Simulation summary

[ωB97M-V//ωB97X-D3(BJ)] gaseous MoCl2I2 (remark: the singlet is spin-contaminated, so the true gap may be twice this): energy of the singlet relative to the triplet = 33.6 kJ/mol
[PBE0-D3(BJ)//ωB97X-D3(BJ)] gaseous Re(CH3N(CH3)NH)Cl4 (remark: the singlet is spin-contaminated, so the true gap may be twice this; strong spin-orbit coupling is left out): energy of the singlet relative to the triplet = 42.2 kJ/mol